{"compound": "ReZrSi", "space_group": "P-62m, #189", "method": "TPSS", "average DOS within approximately ±0.2 eV of the Fermi level [states/eV per atom]": 0.265}
{"compound": "PbAg2GeS4", "space_group": "C2/m, #12", "method": "PET-OMat-S (machine-learned potential)", "atomic volume [Å^3/atom]": 20}